Crystal & Space group & System & Functional & Result \\
\hline
SiGe$_{4}$C & #156 & - & r²SCAN+SOC & DOS within ~0.2 eV of E$_{F}$ 0.071 states/eV per atom \\
ScZn$_{2}$Ge & #123 & - & SCAN+rVV10 & DOS within ~0.2 eV of E$_{F}$ 0.254 states/eV per atom; average Fermi velocity 9.198 10⁵ m/s \\
NbTa$_{2}$Mo$_{3}$ & #38 & cell parameters taken from NbW$_{2}$Mo$_{3}$ & LDA & DOS within ~0.2 eV of E$_{F}$ 0.605 states/eV per atom \\
Sr$_{2}$RuHgO$_{6}$ & #12 & - & PBEsol+SOC & DOS within ~0.2 eV of E$_{F}$ 0.462 states/eV per atom; largest local magnetic moment (spin contribution) 1.232 μ_B; magnitude of the largest atomic orbital magnetic moment 0.079 μ_B \\
InSH & #187 & - & SG4 & DOS within ~0.2 eV of E$_{F}$ 0.294 states/eV per atom; average Fermi velocity 5.527 10⁵ m/s \\
In$_{5}$Sn & #12 & - & BEEF-vdW & DOS within ~0.2 eV of E$_{F}$ 0.426 states/eV per atom \\
Ga$_{3}$PAs$_{2}$ & #139 & - & r2SCAN & DOS within ~0.2 eV of E$_{F}$ 0.476 states/eV per atom \\
PtSi2 & Fm-3m & on the lattice of NiSi2 & LDA & DOS within ~0.2 eV of E$_{F}$ 0.275 states/eV per atom; average Fermi velocity 5.753 10⁵ m/s \\